Calculated properties

c-indium oxide, Hf(In)–Mg(In) center, most stable geometry for each charge state
functional: hybrid DFT (HSE06)
remark: the supercell may bias an open shell's anisotropy; not checked against measurements
change in defect formation energy at -1.5% volumetric strain under hydrostatic deformation, charge state +1, Fermi level at the VBM: -77 meV
change in defect formation energy at +1.5% volumetric strain under hydrostatic deformation, charge state +1, Fermi level at the VBM: 68 meV
ΔE_f at -2% biaxial strain in the (001) plane, lowest-energy defect orientation, q = +1, E_F = E_VBM: -184 meV
ΔE_f at +2% biaxial strain in the (001) plane, lowest-energy defect orientation, q = +1, E_F = E_VBM: 59 meV
ΔE_form (-1% strain, uniaxial stress ∥ [110], q = +1, E_F at VBM, most stable orientation): -38 meV
ΔE_form (+1% strain, uniaxial stress ∥ [110], q = +1, E_F at VBM, most stable orientation): 3 meV

beta-silicon nitride (P6_3/m), Mg(Si)–Si(N) center, most stable geometry for each charge state
functional: hybrid DFT (HSE06)
remark: not checked against measurements
change in defect formation energy at -1.5% volumetric strain under hydrostatic deformation, charge state +3, Fermi level at the VBM: 18 meV
change in defect formation energy at +1.5% volumetric strain under hydrostatic deformation, charge state +3, Fermi level at the VBM: -34 meV
change in defect formation energy at -2% biaxial strain in the (001) plane for charge state +3, with the Fermi level at the VBM: 360 meV
change in defect formation energy at +2% biaxial strain in the (001) plane for charge state +3, with the Fermi level at the VBM: -500 meV
ΔE_form (-1% strain, uniaxial stress ∥ [100], q = +3, E_F at VBM, most stable orientation): -39 meV
ΔE_form (+1% strain, uniaxial stress ∥ [100], q = +3, E_F at VBM, most stable orientation): -120 meV

α-calcium fluoride, Y(Ca)–F(i) center, most stable geometry for each charge state
functional: hybrid DFT (HSE06)
remark: not checked against measurements
hydrostatic strain-induced shift in formation energy for charge state q = 0 at ΔV/V = -1.5%: 30 meV
hydrostatic strain-induced shift in formation energy for charge state q = 0 at ΔV/V = +1.5%: -27 meV
formation energy relative to the unstrained crystal at -2% biaxial strain in the (001) plane, most stable orientation, defect charge 0: 48 meV
formation energy relative to the unstrained crystal at +2% biaxial strain in the (001) plane, most stable orientation, defect charge 0: -68 meV
formation enthalpy change of the defect in charge state 0 with uniaxial loading along [110] to -1% strain, preferred orientation: 8 meV
formation enthalpy change of the defect in charge state 0 with uniaxial loading along [110] to +1% strain, preferred orientation: -6 meV

zircon-type hafnium silicate, N(O)–Ti(Hf) center, most stable geometry for each charge state
functional: hybrid DFT (HSE06)
remark: the supercell may bias an open shell's anisotropy; not checked against measurements
hydrostatic strain-induced shift in formation energy for charge state q = 0 at ΔV/V = -1.5%: -103 meV
hydrostatic strain-induced shift in formation energy for charge state q = 0 at ΔV/V = +1.5%: 96 meV
formation energy at -2% (001) biaxial strain relative to the unstrained crystal, q = 0: -287 meV
formation energy at +2% (001) biaxial strain relative to the unstrained crystal, q = 0: 204 meV
formation enthalpy change of the defect in charge state 0 with uniaxial loading along [100] to -1% strain, preferred orientation: -79 meV
formation enthalpy change of the defect in charge state 0 with uniaxial loading along [100] to +1% strain, preferred orientation: 38 meV

Si (silicon), Bi(Si)–F(i) center, most stable geometry for each charge state
functional: hybrid DFT (HSE06)
hydrostatic strain-induced shift in formation energy for charge state q = 0 at ΔV/V = -1.5%: 212 meV
hydrostatic strain-induced shift in formation energy for charge state q = 0 at ΔV/V = +1.5%: -206 meV
formation energy relative to the unstrained crystal at -2% biaxial strain in the (001) plane, most stable orientation, defect charge 0: 356 meV
formation energy relative to the unstrained crystal at +2% biaxial strain in the (001) plane, most stable orientation, defect charge 0: -343 meV
formation enthalpy change of the defect in charge state 0 with uniaxial loading along [110] to -1% strain, preferred orientation: 80 meV
formation enthalpy change of the defect in charge state 0 with uniaxial loading along [110] to +1% strain, preferred orientation: -84 meV

α-Al2O3 (R-3c), Cl on O's site next to Ge on Al's site, in its lowest form at each charge
functional: hybrid DFT (HSE06)
remark: the supercell may bias an open shell's anisotropy; not checked against measurements
change in defect formation energy at -1.5% volumetric strain under hydrostatic deformation, charge state -1, Fermi level at the VBM: 615 meV
change in defect formation energy at +1.5% volumetric strain under hydrostatic deformation, charge state -1, Fermi level at the VBM: -607 meV
change in defect formation energy at -2% biaxial strain in the (001) plane for charge state -1, with the Fermi level at the VBM: 1417 meV
change in defect formation energy at +2% biaxial strain in the (001) plane for charge state -1, with the Fermi level at the VBM: -1618 meV
ΔE_form (-1% strain, uniaxial stress ∥ [100], q = -1, E_F at VBM, most stable orientation): 204 meV
ΔE_form (+1% strain, uniaxial stress ∥ [100], q = -1, E_F at VBM, most stable orientation): -324 meV

ZnO (zinc oxide), Ta(Zn), most stable geometry for each charge state
functional: hybrid DFT (HSE06)
remark: not checked against measurements
change in defect formation energy at -1.5% volumetric strain under hydrostatic deformation, charge state +3, Fermi level at the VBM: 256 meV
change in defect formation energy at +1.5% volumetric strain under hydrostatic deformation, charge state +3, Fermi level at the VBM: -255 meV
change in defect formation energy at -2% biaxial strain in the (001) plane for charge state +3, with the Fermi level at the VBM: 532 meV
change in defect formation energy at +2% biaxial strain in the (001) plane for charge state +3, with the Fermi level at the VBM: -565 meV
formation energy change ΔE_form at the VBM for defect charge +3 (uniaxial stress ∥ [100], -1% strain): 127 meV
formation energy change ΔE_form at the VBM for defect charge +3 (uniaxial stress ∥ [100], +1% strain): -30 meV

cubic yttrium oxide (Ia-3), N(O)–Si(Y) center, most stable geometry for each charge state
functional: hybrid DFT (HSE06)
remark: not checked against measurements
change in defect formation energy at -1.5% volumetric strain under hydrostatic deformation, charge state -2, Fermi level at the VBM: 35 meV
change in defect formation energy at +1.5% volumetric strain under hydrostatic deformation, charge state -2, Fermi level at the VBM: -43 meV
ΔE_f at -2% biaxial strain in the (001) plane, lowest-energy defect orientation, q = -2, E_F = E_VBM: -65 meV
ΔE_f at +2% biaxial strain in the (001) plane, lowest-energy defect orientation, q = -2, E_F = E_VBM: -200 meV
ΔE_form (-1% strain, uniaxial stress ∥ [110], q = -2, E_F at VBM, most stable orientation): -73 meV
ΔE_form (+1% strain, uniaxial stress ∥ [110], q = -2, E_F at VBM, most stable orientation): -99 meV

GaP (gallium phosphide), Si(Ga)–V(Ga) center, most stable geometry for each charge state
functional: hybrid DFT (HSE06)
remark: not checked against measurements
change in defect formation energy at -1.5% volumetric strain under hydrostatic deformation, charge state -1, Fermi level at the VBM: -137 meV
change in defect formation energy at +1.5% volumetric strain under hydrostatic deformation, charge state -1, Fermi level at the VBM: 114 meV
ΔE_f at +2% biaxial strain in the (001) plane, lowest-energy defect orientation, q = -1, E_F = E_VBM: -34 meV
ΔE_form (-1% strain, uniaxial stress ∥ [110], q = -1, E_F at VBM, most stable orientation): -150 meV
ΔE_form (+1% strain, uniaxial stress ∥ [110], q = -1, E_F at VBM, most stable orientation): -24 meV

AlN (aluminum nitride), Si(Al)–Ti(Al) center, most stable geometry for each charge state
functional: hybrid DFT (HSE06)
remark: not checked against measurements
change in defect formation energy at -1.5% volumetric strain under hydrostatic deformation, charge state -1, Fermi level at the VBM: 105 meV
change in defect formation energy at +1.5% volumetric strain under hydrostatic deformation, charge state -1, Fermi level at the VBM: -107 meV
change in defect formation energy at -2% biaxial strain in the (001) plane for charge state -1, with the Fermi level at the VBM: 485 meV
ΔE_form (-1% strain, uniaxial stress ∥ [100], q = -1, E_F at VBM, most stable orientation): 76 meV
ΔE_form (+1% strain, uniaxial stress ∥ [100], q = -1, E_F at VBM, most stable orientation): -111 meV

monoclinic HfO2 (P21/c), C on O's site next to La on Hf's site, in its lowest form at each charge
functional: hybrid DFT (HSE06)
remark: the supercell may bias an open shell's anisotropy; not checked against measurements
hydrostatic strain-induced shift in formation energy for charge state q = 0 at ΔV/V = -1.5%: 344 meV
hydrostatic strain-induced shift in formation energy for charge state q = 0 at ΔV/V = +1.5%: -378 meV
formation energy at +2% (001) biaxial strain relative to the unstrained crystal, q = 0: -518 meV
strain-induced shift in formation energy for charge state q = 0, uniaxial stress along [100], ε = -1%: 62 meV
strain-induced shift in formation energy for charge state q = 0, uniaxial stress along [100], ε = +1%: -76 meV

m-zirconia, Sc(Zr)–V(O) center, most stable geometry for each charge state
functional: hybrid DFT (HSE06)
remark: the supercell may bias an open shell's anisotropy; not checked against measurements
hydrostatic strain-induced shift in formation energy for charge state q = 0 at ΔV/V = -1.5%: -31 meV
hydrostatic strain-induced shift in formation energy for charge state q = 0 at ΔV/V = +1.5%: 35 meV
formation energy at -2% (001) biaxial strain relative to the unstrained crystal, q = 0: -66 meV
formation energy at +2% (001) biaxial strain relative to the unstrained crystal, q = 0: 17 meV
strain-induced shift in formation energy for charge state q = 0, uniaxial stress along [100], ε = -1%: 3 meV
strain-induced shift in formation energy for charge state q = 0, uniaxial stress along [100], ε = +1%: -3 meV